When a missing Bi atom (v_Bi) in BaMgBiF in P4/nmm is calculated with DD-RSH-CAM, the (+/2+) charge transition level above the VBM is 0.26 eV, the (+/2+) charge transition level below the CBM is 1.45 eV, the (0/+) charge transition level above the VBM is 1.35 eV and the (0/+) charge transition level below the CBM is 0.36 eV.
We ran DFT-r2SCAN on the (010) surface of CaTi2O5 in Pbam (ending in half a plane of Ti2O2 over O) and found that its surface formation energy is 1.35 J m-2.
We ran DFT-r2SCAN on the (201) surface of ScTi3N4 in Cmmm (ending in ScTi3N4 over ScTi3N4) and found that its mean of the two principal surface stresses (tension positive) is 4.1 N/m.
We ran r2SCAN with HSE06 band edges on a substitutional La impurity at the Sr site (La_Sr) in SrAgP in P6₃/mmc (in the growth regime where the defect forms most readily) and found that its energy of defect formation with the Fermi level at the gap centre is 1.00 eV.
When a random alloy of Lu0.25Sc0.75VO4 in I41/amd is calculated with DFT-r2SCAN, the volume per atom is 12.0 Å3/atom.
When antisite Ti on the Sr sublattice (Ti_Sr) in SrTiSiO₅ in C2/c is calculated with r2SCAN with HSE06 band edges (remark: further charges may be stable), the ZPL position for hole capture by a center of charge +1 is 2.83 eV, the structural relaxation energy after a defect of charge +1 captures a hole is 1.26 eV, the mean phonon energy ħω for hole capture at q = +1 is 60 meV, the classical energy barrier for hole capture by multiphonon emission at charge +1 is 0.48 eV, the Eem (radiative h⁺ capture, initial charge +1) is 1.56 eV and the PL band width W(300 K) for hole capture by the +1 state is 0.72 eV.
We ran r2SCAN with HSE06 band edges on a substitutional As impurity at the Si site (As_Si) in Cd₂GeSiP₄ in I-4 and found that its PL band width W(300 K) for hole capture by the 0 state is 0.26 eV.
When a substitutional S impurity at the O site (S_O) in CaPt₃O₆ in Cmmm (8p position, fractional coordinates 0.21, 0.37, 0, optimal growth conditions for forming the defect) is calculated with r2SCAN with HSE06 band edges, the energy of defect formation with the Fermi level at the gap centre is 4.73 eV.